First-principles data

Formula; Symmetry; Case; Method; Remark; Result
C2PSeTi4; No. 187; -; PET-OMAD-S (machine-learned potential); -; minimum optical phonon frequency ω_min at the Γ point (imaginary modes negative) 150.2 1/cm
AsKO6Se; No. 149; -; DFT-HSE06; -; "lattice parameter a 4.804 Å; lattice parameter c 6.121 Å; density 3.922 g/cc; mean nearest-neighbour distance 1.905 Å; shortest interatomic contact 1.796 Å"
MoNb2TaW2(010); No. 38; d_slab = 9.0 Å; r2SCAN+SOC; -; mean density of states in a window of roughly ±0.2 eV centred on E_F 0.821 states/eV per atom
Cu3FS3Te; No. 160; Cu(S)[0], 32 atoms per supercell, pure elements as reference; DFT-HSE06; doubtful: it includes the strain energy of another functional's geometry; energy of formation 2.2 eV
BaFSbSe2; No. 14; two-dimensional crystal, 1L; r2SCAN+rVV10; -; ionisation energy 5.8 eV
ordered ZrPdCuGa0.5Al0.5; No. 115; Ga(Al)[0], 32 atoms per supercell, pure elements as reference; PET-OMAD-S (machine-learned potential); -; energy of formation 0.2 eV
Co12MoNbTa2; No. 5; V(Co)[0] (site 1 of 6), 32 atoms per supercell, pure elements as reference; DFT-HSE06; doubtful: it includes the strain energy of another functional's geometry; energy of formation 1.1 eV
Ba2CdSb2; Cmc21; neutral Ba interstitial, 30-atom cell, from the pure elements; r2SCAN+rVV10; -; energy of formation 1.0 eV
α-ZrNCl; Pmmn; sheet, 2 layers; DFT (LDA); -; ionisation energy 6.7 eV
Ag2GeS2Te; No. 44; Cd(Ag), 10% Cd doping; DFT-r2SCAN; -; "lattice parameter a 4.295 Å; lattice constant b 11.95 Å; lattice parameter c 5.976 Å; ⟨d_NN⟩ (dopant site, 4-fold coordination) 2.637 Å; relative change in mean atomic volume 1.110 %"
hexagonal antiperovskite Ba3NNa; -; V(N)[0], supercell of 30 atoms; DFT-r2SCAN; -; "mean radial shift ⟨Δr⟩ of the defect's first neighbours (negative if inward) 0.244 Å; maximum atomic displacement in the host lattice 0.252 Å"
BaBr2H4O2; No. 15; N(O), 1 of 16 replaced; DFT-PBEsol; -; substitution energy 4.5 eV
Y4AlCl5; C2/m; (010) surface, 5.6 Å film; DFT-r2SCAN; -; surface formation energy 0.7 J/m^2
AgCuOTe(100); No. 129; d_slab = 11.3 Å; PBEsol+DMFT; -; "maximum PM-phase persistent d-shell moment 0.372 μ_B; maximum instantaneous local moment of a d shell 0.860 μ_B; m*/m_band 1.412"
Ti6PdAu; Pm-3; neutral Pd vacancy, 32-atom cell; optB88-vdW; -; mean density of states in a window of roughly ±0.4 eV centred on E_F 1.266 states/eV per atom
Al2InNi3; No. 123; -; GAM; -; calculated E_gap 0.0 eV